Calculated properties

compound & space group & case & theory & remark & result \\
\hline
aqueous Si(OH)₃-OSiH₃ + HF reaction (Si–O cleavage, SiO₂ cluster model) & - & no further explicit waters, etchant at 1 mol/L, associative path & r2SCAN-D4/SMD//B3LYP-D4 & this method missed its lab check; the change with temperature is unreliable & log10 of the pseudo-first-order Eyring rate constant per bond in s⁻¹ at 80 °C and 1 mol/L etchant -1.5 \\
N-adatom 2×2 surface of AlN(0001), covered with H & - & reaction H* → H(g) (desorption of a radical) at a surface N adatom, 1.00 nm² cell & r2SCAN+rVV10 & - & length of the N-H bond before it breaks 1.01 Å \\
antipolar orthorhombic (Pbca) Hf₀.₅Zr₀.₅O₂ doped with 6.25 cat.% Ce & - & clamped to the polar phase's (111) plane at +2% biaxial strain, in its own lowest orientation, one quasi-random Hf15Zr15Ce2O64 cell & GGA-PBEsol & not checked against measurements & pseudocubic short-axis length 5.092 Å; intermediate pseudocubic lattice parameter 5.118 Å; maximum pseudocubic lattice parameter 5.291 Å \\
bcc Mo Σ3 (111)[1-10] symmetric tilt GB with Sn at the boundary & - & substituting for Mo, 5.82 solute atoms per nm² & LAK + Landauer transport & the same calculation in r2SCAN missed its lab check on pure metals' clean boundaries; may not be converged & ΔγGB (specific resistance change from the clean GB) 1.31 fΩ m²; RA 2.11 fΩ m²; electron reflection coefficient R (mean) 71.0 %; areal Landauer conductance 0.3362 ×10¹⁵ S/m² \\
an α-In2Se3-type monolayer of Ga2S3 & - & at +4% biaxial strain, relaxed from a polar start, fourfold metal below and sixfold above & r2SCAN+rVV10 & not checked against measurements & a 3.737 Å; thickness between the outermost atomic planes 5.77 Å; height of the middle anion above the metals' mean 0.339 Å; out-of-plane 2D polarisation (positive upwards) -12.96 pC/m; voltage of the top-side vacuum with respect to the bottom-side vacuum -1.463 V; mean in-plane 2D stress (positive if tensile) 5.42 N/m \\
transfer of one H atom from adsorbed cyclo[CH₂CH₂CH₂CH₂CH] to the surface, giving cyclo[CH₂CH₂CH₂CHCH]*, on the aluminum-terminated (110) facet of Al₃Ta & - & - & RPBE//rev-vdW-DF2 & - & ETS − EIS, with the adsorbed reactant as initial state 1.04 eV \\
amorphous Al₂O₃ surface at a coverage of 7.2 OH per nm² & - & S atom (in a molecule with no bond to the surface; bonded to H and C) of intact adsorbed PhSH, coverage 0.90 per nm² & PBEsol ΔSCF on r2SCAN+rVV10 geometries & not checked against measurements; one small patch, and a learned potential made the glass; the surface is metastable, as it has a lower form & core-level S 2p3/2 binding-energy shift (relative to S bonded to H and C in gaseous PhSH) 0.02 eV \\
wurtzite ZnO & P63mc & Mg on Zn's site next to a vacancy of Zn, charge -1, spin 1/2, about Cs symmetry, nucleus: O with 4 Zn at 1.96 to 1.99 Å, 3.01 Å from the atom with the most spin, mean of 2 alike & PBEsol on HSE06 geometries & - & isotropic hyperfine interaction with the oxygen-17 nucleus -1.02 MHz; axial component of the ¹⁷O hyperfine tensor, (A∥ − A_iso)/2 -5.96 MHz; ¹⁷O quadrupolar coupling constant CQ -0.47 MHz; Voronoi spin population of the atom 0.035 electrons \\
a-In–Ga–Zn–O with cation ratio In:Ga:Zn = 5:1:6 & - & Zn atom (bonded to 3 O; to 4 O without the defect; 1.83 Å from the defect) at an O vacancy (charge 0; the missing O was bonded to 2 In and 2 Zn; nearest metals In at 1.6 Å, Zn at 1.8 Å, Zn at 2.1 Å, In at 2.3 Å and Ga at 3.7 Å) & HSE06 on r2SCAN geometries & such values missed their lab check; a learned potential made the glass; the sign means little, as η is near 1 & ⁶⁷Zn quadrupolar coupling constant C_Q 27.9 MHz \\
bare (0001) face of ruthenium & - & trimethoxy(propyl)silane adsorbed, 1.01 nm² cell & r2SCAN+rVV10 & - & closest O···Ru contact, O of the molecule to Ru of the surface 2.26 Å; net Bader charge of the adsorbed molecule -0.05 e \\
O-site F dopant in amorphous InGaZnO (In/Ga/Zn = 4/2/3) & - & at an O site originally bonded to Zn at 2.08 Å, In at 2.11 Å, In at 2.18 Å, In at 2.21 Å & HSE06 (relaxed in HSE06) & a learned potential made the glass; not checked against measurements; one site in one model & trap depth Ec − Et (+/-) -0.91 eV \\
near-interfacial V_O defect with one H atom added, a-Al₂O₃ on a-SiO₂ & - & 0.6 Å into the amorphous Al2O3 from interface 1 & HISS & one site in one model; the passivant doesn't stay bonded at the defect; includes a wider rearrangement of the stack; an unsure charge correction; its depth differs with its charge; the same calculation in HSE06 missed its lab check & Et − Ev (+3/+1), a-Al₂O₃ 2.07 eV \\
wurtzite AlN doped with B (25% of all cation sites), with the dopants filling adjacent c-planes in sequence & - & stress-free, Al36B12N48 cell & LDA & the same calculation in HSE06 missed its lab check & computed E_gap (counting any defect levels) 3.26 eV \\
elementary step AlH(CH₃)₂Cl* + RuCl₃* → Al(CH₃)₂Cl* + RuHCl₃* on Al-terminated RuAl(100) & - & - & optB88-vdW//rev-vdW-DF2 & the same calculation in rev-vdW-DF2 missed its lab check; a bond is so stretched that an adsorbate may be little more than its pieces; the barrier may be far too high, as the path may not begin at the reactant's lowest pose & activation barrier from reactants adsorbed at infinite separation 0.86 eV \\
gas-phase ion-pair formation e⁻ + HfBr(NMe2)2 → HfBr(NMe2)⁺ + NMe2⁻ + e⁻ & - & - & B2GP-PLYP-D3(BJ)//ωB97X-D3(BJ) & not checked against measurements & thermochemical threshold Eth(0 K) 9.94 eV \\
amorphous InGaZnO₄ surface at a coverage of 6.9 OH per nm² & - & B atom (bonded to 3 F, and to O of the surface) of intact adsorbed BF3, coverage 0.86 per nm² & PBEsol ΔSCF on r2SCAN+rVV10 geometries & not checked against measurements; one small patch, and a learned potential made the glass; the surface is metastable, as it has a lower form; partly dissociated, with a bond stretched by over 18%; a bond of the surface opens & ΔBE(B 1s) vs. gas-phase BF₃ (reference B bonded to 3 F) -4.07 eV \\